Computed values

GaHCl⁺ formation from gas-phase GaHCl2 (e⁻ + GaHCl2 → GaHCl⁺ + Cl + 2e⁻) | PBE0-D3(BJ)//ωB97X-D3(BJ) (remark: not checked against measurements) | thermochemical threshold energy at 0 K: 11.85 eV
electron-induced heterolytic cleavage CH3CHFCH3 → CH3CHFCH2⁺ + H⁻ with isomerization of the cation in the gas phase, parent molecule: 2-fluoropropane | r2SCAN-D4//ωB97X-D3(BJ) (remark: not checked against measurements) | thermochemical threshold energy at 0 K: 10.32 eV